Simulation summary

formula, space group, case, functional, theoretical band gap [eV]
trigonal CuIn2, P-3m1, -, LDA, 0.00
AlSiSb, P3m1, +3% biaxial strain in the (11-20) plane, PBEsol, 0.00